Computed values

At the r²SCAN linear response, mean field level, Sr2CuO3 (Immm) shows a mean-field T_N from linear-response exchange constants of 470 K. According to r²SCAN, Mg2Ru5Sn3 (I4/m) has a calculated band-gap energy of 0.00 eV. At the r²SCAN level, HfTi₂Ni₉ (#194) shows a calculated band-gap energy of 0.00 eV. According to r²SCAN, Lu₃PtAg₂Al₃ (#189) has an E_form of -0.68 eV/atom. At the HSE level, PdTiF6 (R-3) shows an E_form of -2.77 eV/atom. According to r²SCAN, Li2Pd2O3 (P-1) has an E_form of -1.16 eV/atom. At the r²SCAN level, BaSr₂Sb₄ (#65) shows an E_form of -0.96 eV/atom. According to r²SCAN+rVV10, La₃TiAu₂Bi₃ (#193) has a shear modulus of 28 GPa and a Young's modulus E of 73 GPa. According to GGA-PBEsol, TiVCo2 (P3m1) has a calculated band-gap energy of 0.00 eV. At the HSE level, Cu₂In₂TiS₄ (#132) shows a calculated Eg (direct) of 1.87 eV. According to r²SCAN, CdSeS (P213) has an E_form of -0.47 eV/atom. At the r²SCAN+U level, MgCoF₆ (#148) (element: Li) shows an average voltage V_ave on Li uptake of 6.07 V and an interstitial lithium storage capacity of 131 mAh/g. According to r²SCAN, PtZnPb (#62) has a theoretical density of 13.44 g cm⁻³, a decomposition energy ΔEd (compound minus competing phases) of 129 meV per atom, a cohesive energy (E_coh) of 3.62 eV/atom and a density of states at the Fermi level of 0.37 per eV per atom. According to r²SCAN+rVV10, AgHg₄O₄F (#2) has a total magnetic moment per atom of 0.00 Bohr magnetons per atom. According to GGA-PBE, TmIr₄B₄ (#137) has a shear modulus of 94.9 GPa and a Young's modulus E of 254 GPa. According to r²SCAN+rVV10, K₄Zn₃Ga₂Sb₃ (#187) has a shear modulus of 20 GPa and a Young's modulus E of 49 GPa. At the HSE level, potassium metaphosphate (KPO₃) (#57) shows a calculated Eg (direct) of 7.33 eV. According to r²SCAN, LiGaSiO₄ (#43) has an E_form of -2.54 eV/atom. According to r²SCAN, Sc₅Ni₄Cd (#123) has a mean atomic volume of 16.8 Å^3/atom. At the r²SCAN+rVV10 level, Eu₂MgH₂O₂ (#139) shows a mean atomic volume of 13.7 Å^3/atom. According to r²SCAN+U, CoFeVO₅ (#62) has a calculated band-gap energy of 2.07 eV. According to r²SCAN+rVV10, Cs₂K₄SbP (#123) has a total magnetic moment per atom of 0.00 Bohr magnetons per atom. At the GGA-PBE level, LiGeSiN₃ (#9) shows a theoretical density of 3.90 g cm⁻³, a decomposition energy ΔEd (compound minus competing phases) of 4 meV per atom and a cohesive energy (E_coh) of 5.00 eV/atom. According to r²SCAN+rVV10, La₂PI (#194) has a theoretical density of 5.86 g cm⁻³, a cohesive energy (E_coh) of 5.07 eV/atom and a density of states at the Fermi level of 0.36 per eV per atom. According to GGA-PBE, CrPt₆Ga (#225) has a total magnetic moment per atom of 0.32 Bohr magnetons per atom. Experimentally, As2O3 (phase not stated) has a band gap of 4.0 eV (approximate value). At the HSE level, arsenious oxide (As₂O₃) (#43) shows a calculated band-gap energy of 5.03 eV. According to HSE, YbSbO₄ (#30) has a mean atomic volume of 12.5 Å^3/atom. At the diffusion Monte Carlo on cohesion (with LDA's fixed nodes, against r²SCAN+rVV10) level, (ClO2F)2(Cl2)(ClF3)2 (P-1) shows a cohesive energy correction ΔE_coh from diffusion quantum Monte Carlo of -0.35 eV/atom. According to HSE, KGaI₂ (#123) has a calculated band-gap energy of 2.62 eV. According to r²SCAN, Ni₃Al₂ (#166) has a mean atomic volume of 11.4 Å^3/atom. At the r²SCAN level, cesium metaniobate (CsNbO₃) (#12) shows a shear modulus of 19 GPa and a Young's modulus E of 53 GPa. At the r²SCAN+U level, Na₂Co₂O₅ (#37) shows a maximum atomic magnetic moment μ_max of 2.82 μ_B, a saturation magnetization of 0.00 T and a ferromagnetic stabilization energy relative to the lowest competing magnetic order of -479 meV per magnetic atom.